{"compound": "L21 Ni2CuSn", "method": "SCAN", "DOS near EF (about ±0.4 eV) [states/eV per atom]": 0.566}
{"compound": "Ir3S2Te4", "space_group": "C2/m", "method": "MS1", "DOS near EF (about ±0.4 eV) [states/eV per atom]": 0.204}
{"compound": "Sr4GaSi3", "space_group": "Pmm2", "method": "HISS", "remark": "doubtful: the average over energy may be far from the value at the Fermi level itself, and can even change the other way", "DOS near EF (about ±0.4 eV) [states/eV per atom]": 0.233}
{"compound": "CaCuPtGe2", "space_group": "I-4m2", "system": "(100) surface, 6.3 Å film", "method": "HSE06", "remark": "doubtful: it includes the strain energy of another functional's geometry", "surface energy γ [J/m2]": 1.05}
{"compound": "rock-salt KI", "method": "PBE0", "calculated band-gap energy [eV]": 5.65, "experiment": "band gap = 6.3 eV"}
{"compound": "NbPtSi(010) surface", "space_group": "Pnma", "system": "9.5 Å film", "method": "HSE06", "calculated band-gap energy [eV]": 0.00}
{"compound": "two-layer pseudowollastonite (CaSiO3)", "system": "Mg(Ca) center (site 2 of 2), 1 in 6", "method": "SevenNet-0+D3(BJ) (machine-learned potential)", "ΔE_sub [eV]": 1.87}
{"compound": "Ti3ZnCN", "space_group": "P-3m1", "system": "B(C) center, 1 in 8", "method": "PBEsol", "ΔE_sub [eV]": 1.46}